C (Fd-3m), B on C's site next to Sn on C's site, in its lowest form at each charge by r²SCAN → defect relaxation volume in charge state +1 at E_F = E_VBM 17.1 Å³, relaxation volume in charge state +1 with the Fermi level at the conduction band minimum 17.9 Å³, dΔE_f/dε for (001) in-plane biaxial strain (positive in tension), q = +1, ε_F = 0 at the VBM -860 meV/%, strain derivative of the defect formation energy for uniaxial stress along [110] (tensile strain positive), charge state +1, E_F at the VBM, minimum over defect orientations -493 meV/%, max. dE_f/dε over orientations (uniaxial stress ∥ [110], tensile ε > 0, q = +1, E_F = E_VBM) -356 meV/%